Task: estimate the DFT (r2SCAN) result for LiCaBi (No. 216).
Answer: softest optical mode frequency at q = 0 (negative if unstable) 167.4 cm^-1

Q: What does DFT-PBE give for Sr₂YInTe₅ (No. 36)?
A: The softest optical mode frequency at q = 0 (negative if unstable) is 30.56 cm^-1.

Task: estimate the GFN1-xTB (tight binding) result for α-Bi₂Se₃.
Answer: softest optical mode frequency at q = 0 (negative if unstable) 46.19 cm^-1

Q: What does DFT-PBEsol give for trigonal Mg₃As₂ (-1% biaxial strain in the (10-10) plane)?
A: The softest optical mode frequency at q = 0 (negative if unstable) is 109.8 cm^-1.

Task: estimate the DFT-PBE result for β-CoGa (+1.6% uniaxial strain along [111], other dimensions held).
Answer: softest optical mode frequency at q = 0 (negative if unstable) 208.7 cm^-1

Task: estimate the SevenNet-l3i5 (machine-learned potential) result for PbZnTe₂ (No. 156).
Answer: softest optical mode frequency at q = 0 (negative if unstable) 17.47 cm^-1

Q: What does PBE+D3(BJ) give for PbF₄ (No. 139) (at 8 GPa)?
A: The softest optical mode frequency at q = 0 (negative if unstable) is 75.75 cm^-1, the average ε_∞ is 3.356 and the orientationally averaged refractive index in the long-wavelength limit is 1.832.

Task: estimate the DFT (LDA) result for HgZnSTe (No. 160) (at 4 GPa).
Answer: softest optical mode frequency at q = 0 (negative if unstable) 29.45 cm^-1

Task: estimate the MACE-MPA-0+D3(BJ) (machine-learned potential) result for Hf₃GeO₈ (No. 65).
Answer: softest optical mode frequency at q = 0 (negative if unstable) 79.60 cm^-1

Q: What does PBE+D3(BJ) give for 1T-TiSe₂ (+1.5% biaxial strain in the (0001) plane)?
A: The softest optical mode frequency at q = 0 (negative if unstable) is 139.9 cm^-1.

Task: estimate the SevenNet-l3i5 (machine-learned potential) result for SrHfO3 (R3m) (at 20 GPa).
Answer: softest optical mode frequency at q = 0 (negative if unstable) 72.03 cm^-1

Q: What does PET-OMAD-S (machine-learned potential) give for Sn₅C₇Si₄ (No. 156)?
A: The softest optical mode frequency at q = 0 (negative if unstable) is -39.30 cm^-1.

Q: What does DFT-PBE give for a two-dimensional structure of ordered SnS₀.₅Se₀.₅ (+2.4% uniaxial strain along a shortest lattice vector)?
A: The softest optical mode frequency at q = 0 (negative if unstable) is -86.55 cm^-1.

Q: What does GFN1-xTB (tight binding) give for C (Fd-3m) (+3% biaxial strain in the (001) plane, other dimensions held)?
A: The softest optical mode frequency at q = 0 (negative if unstable) is 1239 cm^-1.

Q: What does PET-OMat-S (machine-learned potential) give for Be₂CGe (No. 194) (remark: doubtful: it relaxed to a cell whose proportions differ from the given one's by over 8%)?
A: The softest optical mode frequency at q = 0 (negative if unstable) is -211.6 cm^-1.

Task: estimate the DFT (r2SCAN) result for Mg₂ZnO₃ (No. 164).
Answer: softest optical mode frequency at q = 0 (negative if unstable) 142.0 cm^-1, average ε_∞ 3.457, orientationally averaged refractive index in the long-wavelength limit 1.859 and birefringence n_∥ − n_⊥ relative to the optic axis -0.019

Q: What does DFT (LDA) give for Sb2AlP3 (P-3m1)?
A: The softest optical mode frequency at q = 0 (negative if unstable) is -29.78 cm^-1.

Task: estimate the DFT-PBEsol result for zinc-blende FeN (F-43m) (+1.2% biaxial strain in the (001) plane).
Answer: softest optical mode frequency at q = 0 (negative if unstable) 652.1 cm^-1

Q: What does DFT-PBEsol give for Ga₂AlP₂As (No. 156)?
A: The softest optical mode frequency at q = 0 (negative if unstable) is 63.42 cm^-1.

Q: What does DFT-PBEsol give for GeSi₂ (No. 44)?
A: The softest optical mode frequency at q = 0 (negative if unstable) is 98.15 cm^-1.

Task: estimate the DFT (r2SCAN) result for MgSiN₂ (No. 160) (on the lattice of MgGeN2).
Answer: softest optical mode frequency at q = 0 (negative if unstable) 224.5 cm^-1

Task: estimate the DFT-PBEsol result for B4 MgO (-0.8% uniaxial strain along [1-100]).
Answer: softest optical mode frequency at q = 0 (negative if unstable) 187.2 cm^-1

Task: estimate the PET-OMat-S (machine-learned potential) result for BiAs (R3m) (on the lattice of BiSb).
Answer: softest optical mode frequency at q = 0 (negative if unstable) 110.3 cm^-1

Task: estimate the DFT-PBE result for ordered Ga₀.₅Al₀.₅P (No. 156) (+1.6% uniaxial strain along [0001]).
Answer: softest optical mode frequency at q = 0 (negative if unstable) 93.92 cm^-1